Calculated properties

amorphous WO3, reaction W-O + H2O → W-OH + H-O of one molecule with one W-O bond, at one 1.69 Å bond picked as typical, with the attacked W bonded to 5 O, and the leaving O to 1 W, in the product by r2SCAN+rVV10 (remark: a learned potential made the glass; its cells are open ones, with large voids; the attacked bond doesn't fully break) => net charge on the attacked W by Bader partitioning 3.11 e, Bader effective charge of the departing O atom -1.08 e, Bader charge of the oxygen from the molecule -1.17 e, Bader charge q(H) of the transferred atom 0.67 e